Task: estimate the PET-MAD (a learned potential) result for the Mo Σ17(530) grain boundary.
Answer: γGB 1.781 J/m^2 and excess volume Vex 0.168 Å